Crystal, Symmetry, Case, Method, Result
tetragonal MoSi7C8, I-4m2, "neutral carbon on the silicon site (site 2 of 2), 32-atom cell", PBEsol+DMFT, highest long-lived on-site d-electron moment in the paramagnetic (PM) phase 1.316 μ_B; max. d-shell μ_inst 2.071 μ_B
α-V2O5, Pmmn, "(100) surface, 5.3 Å film", HSE, VBM depth below vacuum 9.64 eV